Crystal  Symmetry  Method  Result
Ca₃Ag₃As₂P  P-62m  DFT-r2SCAN  highest Gamma-point phonon wavenumber of the calculated cell 242.7 cm⁻¹; mixing energy relative to CaAgAs and CaAgP in the P-62m structure 4.361 meV atom⁻¹
titanium tantalum niobium germanide TiTa₂Nb₃Ge₃  R3  DFT-PBEsol  highest Gamma-point phonon wavenumber of the calculated cell 279.6 cm⁻¹